{"formula": "FeScO2Br2", "sg": "Pmm2", "xc": "r2SCAN+U+rVV10", "average volume per atom [Å3/atom]": 19}